NbRbSe₃ (Cmc2₁) by r2SCANh => calculated minimum direct energy gap 0.536 eV
ScTiRh (P4/nmm), on the lattice of ScTiCu by DFT-PBEsol (remark: doubtful: two programs disagree under PBEsol) => Drude plasma frequency for light polarized along c 2.936 eV, ρλ along the c-axis 10.89 10⁻¹⁶ Ω m²
RhLi₃O₄ (Cmmm) by SevenNet-l3i5 (machine-learned potential) (remark: not the ground state) => bulk modulus K 96 GPa
CsRb3K2As2 (P3m1), +2% uniaxial strain along [0001], other dimensions held by DFT-PBEsol => frequency of the lowest Γ-point optical mode (negative values denote imaginary frequencies) 37.69 cm-1
Pb₂GeTe₂F₂ (P-4m2) by SCAN+rVV10 => volume per atom 25 Å³/atom
Al₃Cu₂Mo₃ (P3m1) by EAM (force field) => frequency of the lowest Γ-point optical mode (negative values denote imaginary frequencies) 61.31 cm-1
WV2B6 (P6/mmm) by PET-OMAD-S (machine-learned potential) => second-order elastic constant C44 195.2 GPa, Voigt-Reuss-Hill Poisson ratio ν_VRH 0.232, speed of sound (longitudinal, polycrystalline) 7.951 km/s, speed of sound (shear waves, polycrystal) 4.696 km/s, Debye temperature from elastic constants 773.4 K
VCsOBrCl₃ (P1) by hybrid DFT (HSE06) => calculated minimum direct energy gap 2.189 eV